TaMoS4, neutral Ta-on-Mo antisite in a sheet, 36-atom cell, from the pure elements by PET-MAD-S 1.6 (machine-learned potential) -> defect formation energy -0.60 eV
PtSSe (P3m1, No. 156), neutral Pt-site vacancy (V_Pt) (site 3 of 4), 36-atom cell, from the pure elements by PBE+D3(BJ) -> defect formation energy 2.77 eV
Pb2SnBr2I4 (P3m1), neutral I-on-Br antisite (next to 3 Sn), 36-atom cell, from the pure elements by PET-OMat-S+D3(BJ) (machine-learned potential) -> defect formation energy 0.34 eV
6H-SiC, neutral C-site vacancy (V_C) (site 1 of 3), 48-atom cell, Si-rich by DFT-PBE -> defect formation energy 3.53 eV
TaSiCSn (Pmm2, No. 25), neutral Ta-site vacancy (V_Ta), 32-atom cell, from the pure elements by DFT-PBE -> defect formation energy 0.75 eV
ZrWN2 (P-6m2, No. 187), neutral Zr-site vacancy (V_Zr), 32-atom cell, from the pure elements by DFT-PBEsol -> defect formation energy 2.94 eV
AgAl (P-6m2), neutral Ag vacancy, 36-atom cell, Al-rich by DFT-PBE -> defect formation energy 0.28 eV
ordered Sc0.875In0.125N (C2/m, No. 12), neutral Li interstitial defect (Li_i), 32-atom cell, from the pure elements by PET-OMat-S+D3(BJ) (machine-learned potential) -> defect formation energy 2.32 eV
Li2PdH4 (I4/mmm, No. 139), neutral Pd on the Li site (Pd_Li), 28-atom cell, from the pure elements by vdW-DF-C09 (remark: doubtful: it includes the strain energy of another functional's geometry) -> defect formation energy 2.15 eV
Ru3Pt (Pm-3m, No. 221), neutral Ru on the Pt site (Ru_Pt), 32-atom cell, Pt-rich by PET-OMAD-S (machine-learned potential) -> defect formation energy -0.07 eV
RuNiSi2 (P21), neutral Ru vacancy, 32-atom cell, from the pure elements by DFT-PBE (remark: doubtful: it includes the strain energy of another functional's geometry) -> defect formation energy 1.98 eV
Mg4Se3Te (Cm), neutral Se-on-Mg antisite (site 2 of 4), 32-atom cell, from the pure elements by DFT (LDA) (remark: doubtful: it includes the strain energy of another functional's geometry) -> defect formation energy 3.55 eV
ordered In1.5Ga0.5O3 (R3, No. 146), neutral Ga-site vacancy (V_Ga), 40-atom cell, from the pure elements by WC (remark: doubtful: it includes the strain energy of another functional's geometry) -> defect formation energy 9.68 eV
ordered In0.8Ga0.2As (Cm, No. 8), neutral As-site vacancy (V_As) (site 2 of 5), 30-atom cell, from the pure elements by DFT-PBE (remark: doubtful: it includes the strain energy of another functional's geometry) -> defect formation energy 1.69 eV
Au (Fm-3m, No. 225), neutral Au self-interstitial (Au_i), 27-atom cell, from the pure elements by AM05 (remark: doubtful: it includes the strain energy of another functional's geometry) -> defect formation energy 4.75 eV
ordered Mg0.75Cd0.25F2 (Pmmm, No. 47), neutral Mg-site vacancy (V_Mg) (site 3 of 3), 36-atom cell, from the pure elements by SevenNet-l3i5 (machine-learned potential) -> defect formation energy 11.80 eV
MgO (Fm-3m), neutral Mg vacancy, 32-atom cell, O-rich by SevenNet-l3i5 (machine-learned potential) -> defect formation energy 2.60 eV
ZnSiO3 (C2/m), neutral H interstitial, 30-atom cell, from the pure elements by r2SCAN+rVV10 (remark: doubtful: it includes the strain energy of another functional's geometry) -> defect formation energy 1.98 eV
W4MoC5 (Cm), neutral C vacancy (site 4 of 5), 30-atom cell, from the pure elements by vdW-DF-C09 (remark: doubtful: it includes the strain energy of another functional's geometry) -> defect formation energy 2.95 eV
MgCdZn2S4 (P3m1), neutral S interstitial, under +1.5% of biaxial strain in the (0001) plane, 32-atom cell, from the pure elements by DFT-r2SCAN (remark: doubtful: it includes the strain energy of another functional's geometry) -> defect formation energy 1.80 eV
IrCo2Ni3Al6 (I4/mmm), neutral Al-on-Ni antisite (14-fold site), 24-atom cell, from the pure elements by LAK (remark: doubtful: it includes the strain energy of another functional's geometry) -> defect formation energy 1.24 eV
KSb2 (Fd-3m, No. 227), neutral O interstitial defect (O_i), 24-atom cell, K-rich by r2SCAN+rVV10 (remark: doubtful: it includes the strain energy of another functional's geometry) -> defect formation energy -1.72 eV
cubic InAs (F-43m, No. 216), neutral As-site vacancy (V_As), 32-atom cell, In-rich by DFT-PBE -> defect formation energy 2.07 eV
PbCdSnTe3 (P3m1, No. 156), neutral Sn on the Te site (Sn_Te) (next to 3 Pb and 3 Sn), 24-atom cell, from the pure elements by DFT-PBEsol (remark: doubtful) -> defect formation energy 1.29 eV
SrAg2Sn2 (I4/mmm), neutral Sr-on-Sn antisite, 25-atom cell, from the pure elements by PBE+D3(BJ) (remark: doubtful: it includes the strain energy of another functional's geometry) -> defect formation energy 1.30 eV
HfTaSe4 (P-3m1, No. 164), neutral Ta-site vacancy (V_Ta), 24-atom cell, from the pure elements by PET-OMat-S (machine-learned potential) (remark: doubtful: it includes the strain energy of another functional's geometry) -> defect formation energy 2.92 eV
B2NP (R3m, No. 160), neutral P-site vacancy (V_P), 52-atom cell, from the pure elements by SevenNet-l3i5 (machine-learned potential) (remark: doubtful: it relaxed to a cell whose proportions differ from the given one's by over 8%) -> defect formation energy -0.05 eV
ordered Mg0.8Zn0.2S (C2/m, No. 12), neutral S-site vacancy (V_S) (next to 5 Mg and 1 Zn), 30-atom cell, from the pure elements by DFT-PBE -> defect formation energy 3.04 eV
ordered SnS1.5Te0.5 (P3m1, No. 156), neutral Te on the Sn site (Te_Sn) (next to 3 S and 3 Te), 24-atom cell, from the pure elements by rev-vdW-DF2 -> defect formation energy 0.92 eV
NbS2, neutral Nb-site vacancy (V_Nb) in a sheet, 36-atom cell, S-rich by DFT-PBEsol -> defect formation energy 3.16 eV
PdSe2 (Pa-3), neutral Pd vacancy, 24-atom cell, Pd-rich by DFT (LDA) (remark: doubtful: it includes the strain energy of another functional's geometry) -> defect formation energy 0.88 eV
w-BN, neutral B self-interstitial (B_i), 48-atom cell, N-rich by DFT-r2SCAN -> defect formation energy 14.63 eV